Computed values

PBEsol run on calcium silicide CaSi2 (space group R-3m, No. 166), calcium–silicon divacancy (remark: the same calculation in r2SCAN missed its lab check on diffusion in compounds) finished: effective defect formation energy in the stoichiometric compound at 300 °C = 2.27 eV
RPBE + Boltzmann transport with electron-phonon scattering run on B2 RuAl (space group Pm-3m) (remark: the same calculation in r2SCAN missed its lab check) finished: phonon contribution to the electrical resistivity at 295 K = 7.26 uOhm cm, λ_mfp at 295 K, from ρλ/ρ_e-ph = 7.86 nm
rev-vdW-DF2 run on the reaction Ru(hfac)2* + O* → Ru(CF3C(O)CC(CF3)O)(hfac)* + OH* on Ru(0001), hfac: hexafluoroacetylacetonate (remark: this method puts whole depositions too far uphill) finished: ΔE_rxn (species adsorbed separately) = 0.88 eV
transition-state theory on HSE06-D3(BJ)//r²SCAN+rVV10 run on amorphous SiO2 with 4.1 OH/nm², reaction O-H* + InMe3 → O-InMe2* + CH4 (InMe3 = trimethylindium) at a full inhibitor layer of (dimethylamino)trimethylsilane (bound by SiMe3(NMe2) + H* → SiC3H9* + C2H7N; 2.8 per nm²), less one molecule per cell,, in-plane cell area 1.45 nm², pressure of the gas 10 Pa (remark: not checked against measurements; one patch of a glass that a learned potential made; the slab has a lower form; with estimated vibrations) finished: log10 of the net rate per site in s⁻¹ at 150 °C, ignoring competing reactions = -3.0, log10 of the net rate per site in s⁻¹ at 250 °C, ignoring competing reactions = -2.8, log10 of the net rate per site in s⁻¹ at 350 °C, ignoring competing reactions = -2.6
rev-vdW-DF2 run on clean Cu(111) surface, band of the bend of NH bonded to C and two Cu (the 3rd highest in wavenumber of 4 such; one mode per cell) at the reacting site after the step aniline → NHPh* + H* (aniline dissociates at a bond to H), in-plane cell area of 0.9 nm² (remark: such values missed their lab check in r2SCAN+rVV10; the product may have lower forms) finished: harmonic wavenumber = 517 cm^-1
r²SCAN+rVV10 run on clean W(110) surface, reaction Hf(NMe2)4 → C8H23HfN4* + H* (by C-H scission; Hf(NMe2)4 = tetrakis(dimethylamido)hafnium) at a full inhibitor layer of (dimethylamino)trimethylsilane (bound by SiMe3(NMe2) → SiC5H14N* + ½ H2; 2.0 per nm²), less one molecule per cell,, A = 1.48 nm² per cell (remark: an unconfirmed saddle) finished: Bader net atomic charge of the reacting W at the saddle point = 0.18 e, Bader net atomic charge of the reacting C at the saddle point = 0.11 e, Bader net atomic charge of the reacting H at the saddle point = -0.14 e
HSE06-D3(BJ)//r²SCAN+rVV10 run on β-Si3N4(0001) with 6.0 NH2 and 6.0 NH per nm², etch step (*N)2(*NH)Si(OCH3) + H2O(g) → (*N)2Si(OCH3)(OH)···*NH2 (H2O adding across the Si-N back bond (to *NH)), 1.50 nm² cell (remark: not checked against measurements) finished: E_ads = E(surface + reactant) − E(surface) − E(reactant) = -0.48 eV, E(product) − E(separated reactants) = 0.92 eV
rev-vdW-DF2 run on decomposition of adsorbed Mo(CO)6 to adsorbed Mo(CO)5 and CO over the molybdenum (110) surface with 4.6 preadsorbed CO per square nanometer, in-plane cell area 1.75 nm² (remark: the barrier may be too high, as the path starts above the reactants' lowest state) finished: length of the breaking Mo-C bond in the transition state = 2.80 Å, absolute value of the transition-state imaginary frequency, frozen slab = 80 cm^-1, Q_ads^TS (Bader, net) = -2.68 e, ZPE correction to E_a,fwd = 0.00 eV
LAK on r²SCAN geometries run on amorphous InGaZnO4 with a low mass density of 5.24 g cm⁻³, O atom (bonded to 2 In and 1 Ga; 2.86 Å from the defect) at an O vacancy holding one H (charge +1; as H on metal; the missing O was bonded to 2 In and 1 Ga; nearest metals In at 2.0 Å, Ga at 2.0 Å, In at 2.1 Å, Ga at 3.0 Å and In at 3.5 Å) (remark: such values missed their lab check; a learned potential made the glass) finished: ¹⁷O quadrupole coupling constant (C_Q) = 3.07 MHz
ωB97X-D3(BJ) run on gaseous BMe, name: methylboron finished: ZPE = 0.958 eV, harmonic frequency of the softest vibrational mode = 557 cm^-1, highest harmonic vibrational frequency = 3113 cm^-1
LAK on r²SCAN geometries run on amorphous Ga2O3, O atom (bonded to 3 Ga; to 4 Ga without the defect; 3.44 Å from the defect) at an O vacancy (charge 0; the missing O was bonded to 3 Ga; nearest metals Ga at 1.5 Å, Ga at 1.6 Å, Ga at 2.2 Å, Ga at 3.4 Å and Ga at 3.5 Å) (remark: such values missed their lab check; a learned potential made the glass; the sign means little, as η is near 1) finished: ¹⁷O quadrupole coupling constant (C_Q) = 3.97 MHz
detailed balance with unit sticking on RPBE//rev-vdW-DF2 run on CO adsorbed on Ni(111) (remark: the same calculation in rev-vdW-DF2 missed its lab check on binding energies) finished: log10 k_des(200 °C) in s⁻¹ = 1.0, log10 k_des(300 °C) in s⁻¹ = 3.6, log10 k_des(400 °C) in s⁻¹ = 5.4
optB86b-vdW on r²SCAN geometries run on Ta (space group Im-3m), dissolved Ru (remark: the same calculation in r2SCAN missed its lab check; this route is in doubt) finished: equilibrium activation enthalpy of interstitial diffusion, with its most stable site as the zero of energy = 4.61 eV
ωB97M-V/SMD//B3LYP-D4 run on cleavage of the Zn–O bond of the Zn(OH)(H2O)2–OIn(OH)2(H2O) cluster by HF in aqueous solution (model of In, Ga, Zn or Sn oxide, e.g. IGZO or ITO), 3 additional explicit water molecules, 1 M etchant, pathway in which the metal first binds the incoming group (remark: this method missed its lab check; the metal has fewer neighbors than in many solids, so may react far more easily than its film; the metal may hold too few waters; ωB97M-V's barriers on metals are below measured ones; forms with a further bridge, which can be much lower, were left out) finished: gas-phase electronic term ΔE‡_gas of the Gibbs energy of activation at 25 °C = 44.2 kJ/mol, ΔΔG‡_solv (continuum model, 25 °C) = -8.9 kJ/mol, zero-point energy contribution to the Gibbs free energy of activation at 25 °C = -1.8 kJ/mol, thermal enthalpy component of the free energy barrier at 25 °C = -2.1 kJ/mol, -TΔS term in the Gibbs free energy barrier at 25 °C = 4.1 kJ/mol
PBE0-D3(BJ)//ωB97X-D3(BJ) run on gaseous SbH, name: antimony monohydride (remark: not checked against measurements) finished: vertical ionisation energy (VIE) = 8.71 eV, adiabatic ionization energy (AIE) = 8.71 eV, vertical first electron affinity = 1.23 eV, adiabatic electron affinity (AEA) = 1.24 eV, vertical electron detachment energy of the anion = 1.23 eV
transition-state theory on rev-vdW-DF2//r²SCAN+rVV10 (no better than guessing on published processes) run on bare Cu(111) versus methylated amorphous SiO2 (a model of SiOCH), with 2.8 Si-CH3 and 1.4 OH per nm², initial uptake of RuO4 after the inhibitor aniline (100 Pa; a layer with a one-molecule gap in each cell wherever it stays), precursor at 10 Pa (remark: this method missed its lab check on sticking probabilities; first steps on ideal surfaces, not a film's selectivity; one patch of a glass that a learned potential made; the slab may have a lower form; this approach missed its lab check on selectivity; uptake on Cu(111) is rough; uptake on SiOCH is rough) finished: log10 of the uptake rate ratio of Cu(111) to SiOCH at 150 °C = 13.8, log10 of the uptake rate ratio of Cu(111) to SiOCH at 250 °C = 11.9, log10 of the uptake rate ratio of Cu(111) to SiOCH at 350 °C = 10.6
r²SCAN+rVV10 on rev-vdW-DF2 geometries run on one Y atom on suspended single-layer 1H-TaS2 containing one Ta vacancy (remark: this method missed its lab check; noisy, as this method makes the sheet falsely magnetic) finished: depth of the deepest binding site below the free-atom energy (positive if bound) = 10.38 eV, energy at the top of the pass-through barrier, relative to the atom far from the sheet = -8.37 eV, energy of the lowest-energy site referenced to the adatom on the pristine sheet = -3.85 eV, transition-state energy for passing through the sheet, relative to an adatom on the pristine sheet = -1.85 eV
ωB97M-V//ωB97X-D3(BJ) run on electron-induced dipolar dissociation of gaseous AsFCl2 into F⁻ and AsCl2⁺ (remark: not checked against measurements) finished: 0 K thermochemical threshold energy = 9.78 eV
HSE06-D3(BJ)//r²SCAN+rVV10 run on amorphous AlF3, reaction Al* + 3 F* + 2 C2H6(g) → Al vacancy + AlF(C2H5)2(g) + 2 HF(g) at a top Al atom (originally bonded to 5 F), surface area of 1.39 nm² per cell (remark: r2SCAN+rVV10 missed its lab check on which materials etch; one site of one small amorphous model) finished: energy of the overall reaction per atom removed = 7.67 eV
PBEsol on HSE06 geometries run on wurtzite ZnO (space group P63mc), Mn on Zn's site, charge +2, spin 3/2, about Cs symmetry, nucleus: Mn with 4 O at 1.77 to 1.82 Å, part of the defect and with the most spin (remark: transition-metal guests' couplings missed their lab check; the orbital term is left out, and may be large) finished: ⁵⁵Mn Fermi contact parameter = -103 MHz, ⁵⁵Mn dipolar HFC constant (A∥ − A_iso)/2 = -27.5 MHz
r2SCAN run on amorphous In-Ga-Zn oxide (In:Ga:Zn = 5:1:6), O atom (bonded to 2 In, 1 Ga and 1 Zn; 3.60 Å from the defect) at an O vacancy (charge +2; the missing O was bonded to 3 In; nearest metals In at 2.3 Å, In at 2.5 Å, In at 3.0 Å, In at 3.2 Å and In at 3.3 Å) (remark: such values missed their lab check; a learned potential made the glass; includes a lasting rearrangement of the glass) finished: ¹⁷O quadrupole coupling constant (C_Q) = 1.66 MHz, quadrupolar asymmetry = 0.29
HSE06 run on monoclinic HfO2 (space group P21/c), As on Hf's site, charge 0, spin 1/2, about C1 symmetry, nucleus: O with 3 Hf at 2.12 to 2.19 Å, 2.46 Å from the atom with the most spin (remark: this charge is never the stable one) finished: l = 1 component of the spin population in the atom's PAW sphere = 0.108 electrons
r2SCAN run on interstitially B-doped (113) twin boundary of C54-TiSi2, 1.4 solute atoms per square nanometre, a-axis shortest, c-axis longest (remark: not checked against measurements) finished: segregation energy relative to the equivalent site in bulk TiSi2 (negative if bound), most stable site = -0.74 eV
rev-vdW-DF2 run on gaseous Sn(C10H21N2)(hmds) (C10H21N2 has SMILES CC(C)(C)N=CC[N-]C(C)(C)C), from the crystal with space group P-1, 2 formula units per primitive cell, an ordered model of a disordered crystal finished: permanent dipole moment = 4.97 D, average tin–nitrogen bond length = 2.227 Å